Calculated properties

PBEsol+D3(BJ) predicts that Ga4SiGeSe2 (I-4) has a volume of 22.9 Å³ per atom. PET-OMat-S (machine-learned potential) gives ordered LiMg0.5Zn0.5As (No. 115) an elastic constant C44 of 41.42 GPa, a Poisson's ratio (Hill average) of 0.190, a longitudinal speed of sound in a polycrystal of 5.317 km/s, a transverse speed of sound in a polycrystal of 3.290 km/s and an elastic Debye temperature of 406.0 K. r²SCAN+rVV10 predicts that ZrMoSe3Te (No. 156) (-0.5% biaxial strain in the (0001) plane) has a lattice constant a of 3.499 Å, a lattice constant c of 13.50 Å, a density of 6.399 g/cm³, a mean distance to the nearest neighbour of 2.647 Å, a shortest distance from Te to its first shell of neighbours of 2.909 Å and a longest distance from Te to its first shell of neighbours of 2.909 Å. optB88-vdW gives TiPt2Al (No. 225) a volume of 15.6 Å³ per atom. vdW-DF2 predicts that V2S5 (No. 15) (on the lattice of Ta2S5) has a density of states within about 0.4 eV of the Fermi level of 0.428 states/eV per atom. r2SCAN gives ordered In0.5Ga0.5SeI (No. 8) (remark: doubtful: it includes the strain energy of another functional's geometry) a formation energy of -0.72 eV per atom. SCAN predicts that B2 RhIn (-1.6% biaxial strain in the (110) plane) has a density of states within about 0.2 eV of the Fermi level of 0.522 states/eV per atom, a mean Fermi velocity of 4.356 10⁵ m/s, an energy relative to the unstrained cell of 7.909 meV/atom and a mean in-plane stress, positive in tension of -4.740 GPa. LDA gives SrSnTeO6 (No. 149) a hole mass (harmonic mean over directions) of 4.000 m_e.